cubic AuRh$_3$ [Pm$\bar{3}$m]
functional: LDA+SOC
remark: doubtful: it includes the strain energy of another functional's geometry
mixing energy relative to Au and Rh in the Fm$\bar{3}$m structure: 182.0 meV atom⁻¹